First-principles data

With DD-PBE0 + transition-state theory with r²SCAN prefactors, we obtain for V_O defect in amorphous In-Ga-Zn oxide, In/Ga/Zn = 1/4/1 (simulation cell of 174 atoms, sample ID 4) (remark: a learned potential made the glass; not checked against measurements) a log₁₀(D / cm² s⁻¹) in charge state +2 at 100 °C of -16.0, a log₁₀(D / cm² s⁻¹) in charge state +2 at 200 °C of -12.9, a log₁₀(D / cm² s⁻¹) in charge state +2 at 300 °C of -10.8 and a log₁₀(D / cm² s⁻¹) in charge state +2 at 400 °C of -9.4.

Calculations on the band of the rock of CH3 bonded to N (the 4th highest in wavenumber of 4 such; one mode per cell) at the reacting site after the step N-H* + SiMe3(NMe2) → N-SiMe2(NMe2)* + CH4 on β-Si3N4(0001) with 6.0 NH2 and 6.0 NH per nm² (1.5 nm² cell) with r²SCAN+rVV10 (remark: not checked against measurements; the product may have lower forms) yield an integrated IR absorption intensity per cell, polarised along the surface normal of 0.3 km/mol.